{"compound": "Be-doped SiGe (F-43m, 6.25% of Si sites substituted, 1.5×10²¹ cm⁻³)", "system": "long-range-ordered alloy, periodic impurities in the neutral charge state, lattice vectors from r2SCAN before doping, defect point group -43m", "method": "DFT-r2SCAN", "remark": "not checked against measurements", "mean nearest-neighbor distance of Be [Å]": 2.270, "displacement of Be from the lattice site [Å]": 0.00, "mean nearest-neighbor distance of the replaced atom in the undoped host [Å]": 2.402}